- YHg2Ga2 in I4/mmm, no. 139: WC density of states N(E) averaged over approximately E_F ± 0.2 eV 0.229 states/eV per atom
- RuNiCu in Imm2, no. 44, pressure: 5 GPa: rev-vdW-DF2 theoretical energy gap 0.00 eV
- Eu2STe in P4/mmm, no. 123, under uniaxial strain of +1% in the [100] direction: DFT-HSE06 highest spin moment of any atom 6.709 μB
- Cs3Rb3Bi2 in P3m1, no. 156: DFT-PBEsol density of states N(E) averaged over approximately E_F ± 0.2 eV 0.567 states/eV per atom
- TeAsI in P21/m, +2.4% biaxial strain in the (100) plane: rev-vdW-DF2 directionally averaged hole effective mass (harmonic mean) 0.490 m₀, total energy per atom referenced to zero strain 5.596 meV per atom, average in-plane stress (tensile positive) 1.118 GPa
- Ru6Rh6CuNi3 in Fmm2, no. 42: DFT-PBEsol E_form 0.09 eV per atom
- NaBa2Sr2B3N6 in Fmmm: DFT-PBEsol (remark: without LO-TO splitting) highest optical phonon frequency at Γ 1667 1/cm
- Fe8P2Sb5As in Cm, no. 8: DFT-HSE06 total magnetic moment per atom 0.96 μ_B/atom
- Mg3In2Sn3 in Immm, no. 71: DFT-PBEsol mean atomic volume 23.7 A^3/atom
- MgScPt4Ge2 in Amm2: DFT-HSE06 theoretical energy gap 0.00 eV
- USn in Pm-3m, no. 221: DFT-PBEsol (remark: without LO-TO splitting) highest optical phonon frequency at Γ 132 1/cm
- BaOsGeO6 in P312, +2.4% shear strain between [1-100] and [11-20]: SCAN0 theoretical energy gap 2.63 eV